First-principles data

Task: estimate the r²SCAN result for Ca$_3$ZnMnO$_6$ [R$\bar{3}$c, #167].
Answer: mean atomic volume 11.5 Å^3/atom